Calculated properties

DFT-PBE run on TiVO3 (space group R-3) (remark: not the ground state) finished: largest spin moment on one atom = 1.406 μB
MS2 run on CoMgCr4O8 (space group F-43m, cubic) (remark: not the ground state) finished: largest spin moment on one atom = 2.861 μB
PBE+U run on SrMnSbF (space group P4/nmm) finished: largest spin moment on one atom = 4.529 μB
HSEsol run on Ti2Cl3Br3 (space group Pm) finished: largest spin moment on one atom = 0.000 μB